Computed values

GaSb:Zn (N_Zn = 10^19.4 cm⁻³, T_growth = 500 °C, anion share = 0.65)
functional: VASP (PBEsol with hybrid band edges)
log₁₀ of the valence-band hole concentration in cm⁻³: 19.40
acceptor binding energy: 0.0107 eV
common logarithm of the compensating charge per cubic centimetre: 14.78
supersaturation Δμ: -0.323 eV

3C-SiC:Al ([Al] = 10^16.5 cm⁻³, growth temperature 1200 °C, anion share 0.9)
functional: VASP (PBEsol with hybrid band edges)
log₁₀ of the valence-band hole concentration in cm⁻³: 16.49
acceptor binding energy: 0.0839 eV
common logarithm of the compensating charge per cubic centimetre: 12.09
supersaturation Δμ: -0.812 eV

ZnTe with dopant densities of 10^17.35 cm⁻³ for Li and 10^20.7 cm⁻³ for S after growth at 770 °C with anion share 1
functional: VASP (PBEsol)
log₁₀ of the valence-band hole concentration in cm⁻³: 19.00
common logarithm of the compensating charge per cubic centimetre: 13.53
supersaturation Δμ: 0.0545 eV

SnSe doped to 10^20.37 cm⁻³ with sodium and grown at 670 °C in 10^0 bar of hydrogen with the anion chemical potential a fraction 1 of the way from the anion-poor to the anion-rich limit
functional: VASP (PBEsol with hybrid band edges)
log₁₀ of the valence-band hole concentration in cm⁻³: 20.37
acceptor binding energy: 0.00163 eV
common logarithm of the compensating charge per cubic centimetre: 17.53
supersaturation Δμ: -0.00955 eV

GaAs, doped with 10^17.5 cm⁻³ Be, grown at 750 °C with anion share 0.8
functional: VASP (PBEsol with hybrid band edges)
log₁₀ of the valence-band hole concentration in cm⁻³: 17.45
acceptor binding energy: 0.0202 eV
log10 concentration at the solubility limit (at./cm³): 19.97
supersaturation Δμ: -1.02 eV

WS2, doped with 10^20.27 cm⁻³ Nb, grown at 1100 °C with anion share 0.8
functional: HSE06 defect energies with mass action
log₁₀ of the valence-band hole concentration in cm⁻³: 19.54
supersaturation Δμ: -0.374 eV

GaSe, doped with 10^17.4 cm⁻³ Cd, grown at 900 °C with anion share 0.7
functional: our DFT code (r2SCAN)
log₁₀ of the valence-band hole concentration in cm⁻³: 17.03
log10 concentration at the solubility limit (at./cm³): 18.47
supersaturation Δμ: -0.376 eV

SnS:Na (N_Na = 10^20.35 cm⁻³, T_growth = 700 °C, anion share = 1)
functional: VASP (PBEsol with hybrid band edges)
log₁₀ of the valence-band hole concentration in cm⁻³: 20.36
acceptor binding energy: 0.00140 eV
common logarithm of the compensating charge per cubic centimetre: 16.51
supersaturation Δμ: -0.110 eV

CuI, doped with 10^15 cm⁻³ Li, grown at 150 °C with anion share 0.7
functional: VASP (PBEsol with hybrid band edges)
log₁₀ of the valence-band hole concentration in cm⁻³: 18.32
acceptor binding energy: 0.150 eV
common logarithm of the compensating charge per cubic centimetre: 15.66
supersaturation Δμ: -0.507 eV

BP, doped with 10^19.6 cm⁻³ Be, grown at 1100 °C with anion share 0.35
functional: HSE (25% exact exchange, 33% in cubic BN) defect energies in mass action
log₁₀ of the valence-band hole concentration in cm⁻³: 19.60
log10 concentration at the solubility limit (at./cm³): 18.99
supersaturation Δμ: 0.349 eV